Calculated properties

Formula & Symmetry & System & Theory & Remark & Formation energy [eV per atom] \\
\hline
MnFe6Ge & P-6m2 & - & PBEsol & doubtful & -0.06 \\
rhombohedral Hg$_{3}$ZnSTe$_{3}$ & R3m & - & PET-OMat-S (machine-learned potential) & - & -0.20 \\
orthorhombic MnNi$_{5}$ & Imm2 & - & HSE06 & not the ground state; doubtful: it includes the strain energy of another functional's geometry & 0.00 \\
CdInSbS & R3m & - & BLYP & - & -0.45 \\
cubic CuIrCoSn & F$\bar{4}$3m & - & SOGGA & - & -0.01 \\
cubic Nb$_{6}$GeSb & Pm$\bar{3}$ & - & LDA & - & -0.31 \\
monoclinic C$_{12}$H$_{8}$N$_{4}$O$_{2}$ & C2/m & - & LDA & doubtful: it includes the strain energy of another functional's geometry & -0.10 \\
SnPb3SSe3 & I4mm & - & HSE06 & doubtful: it includes the strain energy of another functional's geometry & -0.54 \\
rhombohedral Y$_{3}$AsO$_{6}$ & R$\bar{3}$ & - & MACE-MPA-0 (machine-learned potential) & - & -3.00 \\
Ag2CdSiSe4 & I-42m & - & HSE06 & - & -0.48 \\
trigonal Mo$_{3}$VSe$_{3}$Te$_{5}$ & P3m1 & - & rev-vdW-DF2 & - & -0.41 \\
tetragonal NaAlGeSe$_{4}$ & I$\bar{4}$ & - & PBEsol & - & -0.67 \\
tetragonal CrPt$_{4}$CoP & P4/mmm & - & PBEsol & doubtful & -0.25 \\
monoclinic ordered InP$_{0.375}$Sb$_{0.625}$ & Cm & Cm site ordering, fraction of unlike pairs = 42% & MS-B86bl & doubtful: it includes the strain energy of another functional's geometry & -0.11 \\
trigonal Ga$_{4}$N$_{2}$PAs & P3m1 & P3m1 site ordering, fraction of unlike pairs = 30% & r2SCAN & - & -0.25 \\
orthorhombic Cd$_{2}$FeHgTe$_{4}$ & Pmm2 & - & r2SCAN & - & -0.31 \\
hexagonal ZrTaGa$_{4}$ & P6/mmm & - & r2SCAN+SOC & - & -0.20 \\
orthorhombic Li$_{2}$BaPH & Cmcm & - & r2SCAN & - & -0.89 \\
trigonal Cs$_{3}$ClBr$_{2}$ & P$\bar{3}$m1 & - & MACE-MPA-0+D3(BJ) (machine-learned potential) & - & -2.09 \\
hexagonal MgZnSn & P6$_{3}$/mmc & - & r2SCAN+SOC & - & 0.00 \\
Na3NpO4 & Fmmm & - & SevenNet-l3i5 (machine-learned potential) & - & -2.28 \\
orthorhombic Ti$_{6}$InSn & Pmm2 & - & OFR2 & doubtful: it includes the strain energy of another functional's geometry & -0.24 \\
tetragonal Pb$_{4}$SnS$_{3}$Se$_{2}$ & I4/mmm & - & r2SCAN & - & -0.61 \\
LaRuMnSi2 & I-4m2 & - & r2SCAN & - & -0.78 \\
tetragonal Ni$_{9}$InSn$_{2}$ & P4/mmm & - & PBEsol & - & -0.18 \\
orthorhombic HfZr$_{2}$Ru$_{4}$Ge$_{4}$ & Immm & - & r2SCAN+rVV10 & - & -0.63 \\
P2Te2S & R-3m & - & optB88-vdW & doubtful: it includes the strain energy of another functional's geometry & 0.09 \\
monoclinic InSnSb & Cm & - & PET-MAD-S 1.6 (machine-learned potential) & - & 0.03 \\
trigonal Co$_{2}$Cu$_{4}$Al$_{9}$ & P$\bar{3}$m1 & - & SevenNet-0 (machine-learned potential) & - & -0.34 \\
tetragonal Au$_{2}$NiIn & I4/mmm & - & PBEsol & - & -0.07 \\
cubic Cs$_{3}$RhH$_{6}$ & Fm$\bar{3}$m & - & PET-MAD-S 1.6 (machine-learned potential) & - & -0.40 \\
tetragonal In$_{2}$AlSe$_{4}$ & P$\bar{4}$2c & - & HSE06 & doubtful: it includes the strain energy of another functional's geometry & -0.64 \\